First-principles data

crystal	system	functional	result
first transition state in the wet etching of SiCN by F⁻(aq), modeled as Si-N bond breaking in the Si(NH$_2$)$_3$-N(CH$_3$)SiH$_3$ cluster	3 further explicit waters, etchant at 1 mol/L, associative path; at this point: Si-F forms	B3LYP-D4/C-PCM	Si-N distance (bond to the leaving group) 1.777 Å; magnitude of the imaginary frequency 144 cm-1; Si-F distance (forming bond) 2.283 Å; angle between the forming bond and the bond to the leaving group 179 degrees
third transition state in the aqueous cleavage of the Si-N bond of Si(NH2)2F-NHSiH3 (a cluster model of silicon nitride) by H3PO4 with H3O⁺	3 further explicit waters, etchant at 1 mol/L, its parts already together, associative path; at this point: Si-O forms	B3LYP-D4/C-PCM	Si-N distance (bond to the leaving group) 1.712 Å; magnitude of the imaginary frequency 77 cm-1; Si-O distance (forming bond) 2.923 Å; angle between the forming bond and the bond to the leaving group 80 degrees
transition state 2 of the Si(OH)$_3$-N(SiH$_3$)$_2$ + OH⁻ reaction in water (Si-N cleavage, silicon nitride cluster model)	3 further explicit waters, etchant at 1 mol/L, associative path; at this point: Si-N breaks and H transfer	B3LYP-D4/C-PCM	Si-N distance (bond to the leaving group) 2.429 Å; magnitude of the imaginary frequency 209 cm-1
SiCN model cluster Si(NH$_2$)$_3$-NHSi(CH$_3$)$_3$ at the second transition state of its silicon–nitrogen bond scission by H$_3$PO$_4$ in aqueous medium	3 further explicit waters, etchant at 1 mol/L, associative path; at this point: 2 H transfers	B3LYP-D4/C-PCM	Si-N distance (bond to the leaving group) 1.774 Å; magnitude of the imaginary frequency 641 cm-1